First-principles data

Formula & Space group & System & Functional & Remark & Result \\
\hline
tetragonal VSn2 & I4/mcm & (101) surface plane, 10.3 Å slab & GGA-PBEsol & - & density of states within about 0.2 eV of the Fermi level 0.783 states/eV per atom \\
tetragonal ScHfRhZn & P4mm & (110) surface plane, 9.1 Å slab & r2SCAN+SOC & - & density of states within about 0.2 eV of the Fermi level 0.658 states/eV per atom \\
tetragonal ScSbSe & P4/nmm & (110) surface plane, 10.7 Å slab & SCAN+rVV10 & - & density of states within about 0.2 eV of the Fermi level 0.445 states/eV per atom \\
orthorhombic WNi2 & Immm & (110) surface plane, 6.4 Å slab & GGA-PBEsol & - & density of states within about 0.2 eV of the Fermi level 0.758 states/eV per atom \\
tetragonal IrNi3CuAl5 & P4mm & - & HSE06 hybrid DFT & - & density of states within about 0.2 eV of the Fermi level 0.242 states/eV per atom \\
orthorhombic Zr3TaSi2 & Fmm2 & - & r2SCAN meta-GGA & - & density of states within about 0.2 eV of the Fermi level 0.406 states/eV per atom \\
tetragonal MnCo4 & I4/m & (110) surface plane, 11.6 Å slab & GGA-PBEsol & doubtful & density of states within about 0.2 eV of the Fermi level 1.445 states/eV per atom; spin polarisation near the Fermi level -25.80 %; largest spin moment on one atom 2.289 μB \\
Ti4InC2P & P-6m2 & (11-20) surface, 7.8 Å film & HSE06 hybrid DFT & - & density of states within about 0.2 eV of the Fermi level 0.340 states/eV per atom \\
hexagonal EuHg3 & P6_3/mmc & - & GGA-PBEsol & not the ground state; doubtful & density of states within about 0.2 eV of the Fermi level 1.016 states/eV per atom \\
tetragonal BaIr2As2 & I4/mmm & (100) surface plane, 8.1 Å slab & HSE06 hybrid DFT & - & density of states within about 0.2 eV of the Fermi level 0.193 states/eV per atom \\
tetragonal La3ZnIn2 & P4/mmm & (110) surface plane, 10.6 Å slab & HSE03+SOC & - & density of states within about 0.2 eV of the Fermi level 0.683 states/eV per atom \\
La2Cu2O5 & Pbam & (100) surface, 10.8 Å film & HSE06 hybrid DFT & - & density of states within about 0.2 eV of the Fermi level 0.261 states/eV per atom \\